Calculated properties

## K2CdSiTe4 [I-42m]
GGA-PBEsol results
calculated E$_{g}$^dir: 0.981 eV